| Formula | Case | Functional | Remark | Result |
|---|---|---|---|---|
| β-Si3N4(0001) terminated with 6.0 NH2 and 6.0 NH groups per nm² | reaction N-H* + InCl3 → N-InCl2* + HCl (first ligand exchange), slab area 1.50 nm² per cell | HSE06-D3(BJ)//r2SCAN+rVV10 | r2SCAN+rVV10 missed its lab check on barriers | E_act (adsorbed reactants → TS) 0.82 eV; transition state energy ETS referenced to the non-interacting reactants -1.37 eV; reverse activation energy from an intermediate 0.35 eV; overall ΔE‡ including the desorption step (greatest rise from any state to any that follows it) 1.88 eV |
| α-cristobalite SiO2(101) with 4.9 ≡Si-OH per nm² (one OH per surface Si bearing it) | etch step (*NH)(*O)2SiF + H2O(g) → (*O)2SiF(OH)···*NH2 (H2O adding across the Si-N back bond; NH in place of one of the site's O neighbours), 1.63 nm^2 surface supercell | r2SCAN+rVV10 | this method missed its lab check on barriers | E(TS) − E(adsorbed state) 1.52 eV; apparent activation barrier relative to the separated reactants 0.83 eV; transition-state energy relative to the final state, ETS − EFS 1.08 eV |
| (001)-(2×1) surface of Ge, clean away from the reaction site | reaction NH* → N* + H* (decomposition of an adsorbed fragment; the group's H moves to a surface Ge atom that is bonded to its site) bridging neighbouring atoms of two dimers in one row (Ge and Ge), periodic surface cell, 2.56 nm² | r2SCAN+rVV10 | this method missed its lab check on barriers; the surface rearranged as it relaxed | forward activation energy 2.32 eV; reverse barrier height Eb,rev 1.34 eV |
| hydroxylated monoclinic HfO2(-111) with 2.3 terminal OH, 2.3 bridging OH and 2.3 H2O per nm² | reaction O-H* + ZnEt2 → O-ZnEt* + C2H6 (first ligand exchange), periodic surface cell, 1.31 nm² | RPBE//r2SCAN+rVV10 | r2SCAN+rVV10 missed its lab check on barriers; other bonds change too | barrier height referenced to the adsorbed state 0.36 eV; relative energy of the transition state (zero = separated reactants) 1.38 eV; reverse reaction barrier relative to the adsorbed product state 1.35 eV; Ea,overall incl. desorption (largest energy increase from any state to a later one) 1.38 eV |
| LiF(100) | ligand transfer F* + SiI(CH3)3 → I* + SiF(CH3)3, which hands I to a top Li atom (originally bonded to 5 F), 1.18 nm² cell | rev-vdW-DF2//r2SCAN+rVV10 | r2SCAN+rVV10 missed its lab check on barriers | E(TS) − E(adsorbed state) 1.33 eV; apparent activation barrier relative to the separated reactants 1.06 eV; activation energy of the reverse reaction, measured from the adsorbed products 0.83 eV |
| Si(100) (2×1) surface with two H per dimer, one on each dimer atom | reaction Si-H* + Sb(NMe2)3 → Si-Sb(NMe2)2* + HNMe2 (ligand exchange on a hydrogen-ended surface), periodic surface cell, 1.18 nm² | HSE06-D3(BJ)//r2SCAN+rVV10 | not checked against measurements | barrier height referenced to the adsorbed state 0.54 eV; relative energy of the transition state (zero = separated reactants) -0.30 eV; reverse reaction barrier relative to the adsorbed product state 0.52 eV |
| clean GaAs (110) | reaction Si2H6(g) → SiH3* + SiH3* (dissociative adsorption; SiH3 goes to the Ga atom and SiH3 to the As atom) at two bonded surface atoms (bare Ga and bare As), periodic surface cell, 1.35 nm² | ωB97M-V//r2SCAN+rVV10 | r2SCAN+rVV10 missed its lab check on barriers | barrier height referenced to the adsorbed state 1.41 eV; relative energy of the transition state (zero = separated reactants) 0.90 eV; reverse barrier height Eb,rev 2.05 eV; max(Ej − Ei) over all states i and later states j of the reaction path 1.41 eV |
| non-crystalline HfF4 | ligand transfer F* + SiBr4 → Br* + SiFBr3, which hands Br to a top Hf atom (originally bonded to 6 F), 1.39 nm^2 surface supercell | r2SCAN+rVV10 | this method missed its lab check on barriers; one site of one small amorphous model | E(TS) − E(adsorbed state) 0.79 eV; apparent activation barrier relative to the separated reactants 0.11 eV; activation energy of the reverse reaction, measured from the adsorbed products 0.95 eV; Ea,overall (largest rise from any state to a later one, incl. desorption) 0.79 eV |